- GaN: GaN with 1 Mg, 2 O and 1 H added, and 1 N removed, in charge state −2, structure 00b14b: our DFT code (PBEsol) total energy change from the initial state -1.12 eV
- Cl–Si(O)(O)–O–Si–Cl dimers at −0.5% strain: VASP (PBE, half hole) right-atom Si 2p BE shift 1.76 eV
- La4Ru3Al5 (Amm2): r2SCAN mass per unit volume 6.74 g/cm^3, cohesive energy 4.90 eV/atom, density of states at the Fermi energy 0.596 per eV per atom
- Nb5Te4 (I4/m): r2SCAN mass per unit volume 8.11 g/cm^3, formation energy ΔEcp relative to the most competing phases 17 meV per atom, cohesive energy 5.03 eV/atom, density of states at the Fermi energy 0.57 per eV per atom